Compound  Space group  Case  Method  Remark  Result
gas-phase reaction SiF2 → SiF + F  -  -  a collision-limit estimate on ωB97M(2)//PBE0-D3(BJ)  not checked against measurements  log₁₀ of the upper-bound high-pressure-limit rate coefficient in s⁻¹ at 200 °C -54.2; log₁₀ of the upper-bound high-pressure-limit rate coefficient in s⁻¹ at 300 °C -41.9; log₁₀ of the upper-bound high-pressure-limit rate coefficient in s⁻¹ at 400 °C -33.2
bare (-111)-oriented monoclinic HfO$_2$ surface  -  one impact of a neutral 25 eV Ar atom, incident along the normal, aimed at a point 0.1 Å from the highest Hf atom, on a line that passes 1.69 Å from O at the top and 0.10 Å from Hf 0.9 Å below the top, slab at 0 K  RPBE molecular dynamics  not checked against measurements; one trajectory, not a mean  maximum argon penetration past the outermost surface atom (negative if short of it) -0.59 Å; greatest recoil energy of any of the slab's atoms 10.78 eV
perovskite-type SrTiO$_3$ in which zirconium replaces 5 of the titanium atoms in 8 formula units  -  one SQS supercell relaxed to zero stress, P1 symmetry, pseudocubic a ≤ b ≤ c  r²SCAN+rVV10  not checked against measurements; the cell is polar, so this may be a frozen ferroelectric's response; omits the quantum motion that keeps real SrTiO3 non-polar; includes local shifts around the defects  ionic contribution to the polarization based on formal charges 8.6 μC/cm²
dissociation of Al(CH3CH(CH2)CH3)Cl2* into AlCl2* and CH3CH(CH2)CH3* on Al-terminated RuAl(100)  -  -  harmonic transition-state theory on r²SCAN+rVV10//rev-vdW-DF2  the same calculation in rev-vdW-DF2 missed its lab check on barriers  log10 of the forward rate constant in s⁻¹ at 200 °C 0.5; log10 of the forward rate constant in s⁻¹ at 300 °C 2.7; log10 of the forward rate constant in s⁻¹ at 400 °C 4.3; log10 of the backward rate constant in site⁻¹ s⁻¹ at 300 °C and unit coverages 8.9; log10 γ at 300 °C, γ = reaction probability per gas-surface collision 0.0
H_O in a-InGaO (In:Ga = 1:2)  -  mean over 4 sites with 3 Ga around the site, Fermi level at the conduction band minimum, against ½O2 and ½H2  HSE  a learned potential made the glass; not checked against measurements  formation energy of the defect in the +1 charge state 3.25 eV
rutile TiO$_2$  P4$_2$/mnm  Pd interstitial  DD-RSH-CAM  a lower state may be missing; this method missed its lab check on levels  full width at half maximum of the emission band at 300 K for hole capture at charge +3 0.74 eV
gas-phase ligand exchange SiCl4 + Al(N(CH3)2)3 → SiCl3N(CH3)2 + Al(N(CH3)2)2Cl  -  -  ωB97M-V//ωB97X-D3(BJ)  not checked against measurements  enthalpy barrier at 298 K with respect to the free reactants on the singlet potential energy surface 5.8 kJ/mol
SiH$_2$N(C(CH$_3$)(NCH$_3$))(CH$_3$)* → SiHN(C(CH$_3$)(NCH$_3$))(CH$_3$)* + H* on the Co(0001) surface  -  -  optB88-vdW//rev-vdW-DF2  not checked against measurements  energy change of the surface reaction, each species adsorbed on its own -0.14 eV